At the DFT (r2SCAN) level, Sr2Ga3Sn (Fmmm) shows an energy of formation of -0.63 eV/atom.